Calculated properties

Compound  Space group  System  Method  Energy relative to the unstrained cell [meV/atom]  Uniaxial stress, positive in tension [GPa]
AsTe  Fm-3m  -1% uniaxial strain along [001]  MACE-MPA-0 (machine-learned potential)  1.168  -1.477
PdTiGe  No. 62  +0.5% uniaxial strain parallel to [001]  DFT-r2SCAN  0.244  1.063